DFT results

crystal  symmetry  case  lab value  method  computed E$_{gap}$ [eV]
Cs6NiCdO2  P-6m2  -1% biaxial strain in the (10-10) plane  -  DFT (PBEsol)  0.0
TaWSi4  Cmmm  -0.75% uniaxial strain along [001]  -  DFT-LDA  0.0
MgZnO$_2$  Cm  -  Mg0.5Zn0.5O (alloy): band gap = 4.5 eV (film, metastable solid solution)  DFT (PBEsol)  1.8
Tl$_3$BiSe$_3$  R3m  -  -  GLLB-SC  2.0